Simulation summary

According to r²SCAN molecular dynamics, one impact of a neutral 50 eV Ar atom on WSe₂ (monolayer) (0 K slab, normal-incidence trajectory whose line lies 1.12 Å from Se at the top and 1.16 Å from W 1.7 Å under the top) (remark: not checked against measurements; one trajectory, not a mean) has a rotational and vibrational kinetic energy of the Se2 ejected from the front (as it comes clear) of 1.22 eV.